DFT results

Formula & Symmetry & Case & Method & Nearest O–Co separation [Å] \\
\hline
cubic Co & Fm$\bar{3}$m, No. 225 & F_Co–O_i pair (with F off-center), 108-site supercell, F–O distance 2.43 Å, no shared host neighbors, F coordinated by 4 Co and O by 5 Co & r2SCAN & 1.91 \\